Task: estimate the SevenNet-l3i5 (machine-learned potential) result for BaAgPSe3 (P21/m).
Answer: heat of formation -0.66 eV/atom

Task: estimate the HSE06 result for Co2Ga3 (#164).
Answer: heat of formation 0.00 eV/atom

Task: estimate the LAK result for ordered PdNiGe0.5Si0.5 (#99) (remark: doubtful: it includes the strain energy of another functional's geometry).
Answer: heat of formation -0.43 eV/atom

Q: What does PBEsol give for SrSn5 (P6/mmm)?
A: The heat of formation is -0.32 eV/atom.

Q: What does HSE06 give for Sc2NiZn (#38)?
A: The heat of formation is -0.37 eV/atom.

Q: What does MACE-MPA-0+D3(BJ) (machine-learned potential) give for BiSb3P4Te4 (#1)?
A: The heat of formation is 0.11 eV/atom.

Q: What does r2SCAN give for RhAgCu4 (#216)?
A: The heat of formation is 0.10 eV/atom.

Task: estimate the LDA result for Cs4NaLi3Se4 (I-42m).
Answer: heat of formation -1.36 eV/atom

Q: What does optB86b-vdW give for LaPd2Ga (#166)?
A: The heat of formation is -0.83 eV/atom.

Task: estimate the HSE06 result for FrRbTiCl6 (#216).
Answer: heat of formation -1.97 eV/atom

Q: What does optB88-vdW give for Cs2AgAuTe2 (#187)?
A: The heat of formation is -0.71 eV/atom.

Task: estimate the WC result for RhGe2 (#225).
Answer: heat of formation -0.35 eV/atom